{"formula": "Fm-3m Pd(110) on I41/amd TbPO4(100)", "xc": "r2SCAN+rVV10 with HSE06 band edges", "remark": "this method failed a lab check: a barrier's change between two metals on one substrate; 4f levels left out", "electron Schottky barrier [eV]": 4.04, "hole Schottky barrier [eV]": 3.87}
{"formula": "Bi(0001) (R3̄m)/BN(0001) (P6₃/mmc) contact", "xc": "r2SCAN+rVV10 with HSE06 band edges", "remark": "this method failed a lab check: a barrier's change between two metals on one substrate", "electron Schottky barrier [eV]": 2.70, "hole Schottky barrier [eV]": 2.81}
{"formula": "Fm-3m NdSe(100) on P21/c LaVO4(010)", "xc": "r2SCAN+rVV10 with HSE06 band edges", "remark": "this method failed a lab check: a barrier's change between two metals on one substrate; 4f levels left out", "electron Schottky barrier [eV]": 0.604, "hole Schottky barrier [eV]": 4.51}
{"formula": "P21/c MoO2(100) on Immm Li2PdO2(001)", "xc": "r2SCAN+rVV10 with HSE06 band edges", "remark": "this method failed a lab check: a barrier's change between two metals on one substrate", "electron Schottky barrier [eV]": 1.06, "hole Schottky barrier [eV]": 2.19}
{"formula": "Co(0001) on CaF2(111) (fluorite structure)", "xc": "r2SCAN+rVV10 with HSE06 band edges", "electron Schottky barrier [eV]": 3.74}
{"formula": "Pt(100) (Fm3̄m)/BaHfN₂(001) (P4/nmm) contact", "xc": "r2SCAN+rVV10 with HSE06 band edges", "remark": "this method failed a lab check: a barrier's change between two metals on one substrate", "electron Schottky barrier [eV]": 0.821, "hole Schottky barrier [eV]": 1.32}
{"formula": "HfN(100) (Fm3̄m)/CaMoO₄(001) (I4₁/a) contact", "xc": "r2SCAN+rVV10 with HSE06 band edges", "remark": "this method failed a lab check: a barrier's change between two metals on one substrate", "electron Schottky barrier [eV]": 0.414, "hole Schottky barrier [eV]": 4.41}
{"formula": "Fm-3m Au(111) on P21/m Zn3Mo2O9(001)", "xc": "r2SCAN+rVV10 with HSE06 band edges", "remark": "this method failed a lab check: a barrier's change between two metals on one substrate", "electron Schottky barrier [eV]": 1.83, "hole Schottky barrier [eV]": 2.57}
{"formula": "Rh on In2AsP(001)", "xc": "r2SCAN with HSE06 band edges", "remark": "this method failed a lab check: a barrier's change between two contacts on one III–V crystal; this method failed a lab check: a barrier's change between two nitrides or other such compounds on Si or Ge", "electron Schottky barrier [eV]": -0.124, "hole Schottky barrier [eV]": 0.874}
{"formula": "P63/mmc C(0001) on P-3m1 La2O3(0001)", "xc": "r2SCAN+rVV10 with HSE06 band edges", "remark": "this method failed a lab check: a barrier's change between two metals on one substrate", "electron Schottky barrier [eV]": 3.95, "hole Schottky barrier [eV]": 1.33}
{"formula": "Al(100) (Fm3̄m)/CaSO₄(010) (Cmcm) contact", "xc": "r2SCAN+rVV10 with HSE06 band edges", "remark": "this method failed a lab check: a barrier's change between two metals on one substrate", "electron Schottky barrier [eV]": 3.43, "hole Schottky barrier [eV]": 4.78}
{"formula": "phosphorene monolayer in contact with Nb(110)", "xc": "r2SCAN+rVV10 with HSE06 band edges", "remark": "the sheet didn't stay whole; this method failed a lab check: a barrier's change between two contacts, against spectra", "electron Schottky barrier [eV]": 0.336, "hole Schottky barrier [eV]": 1.18}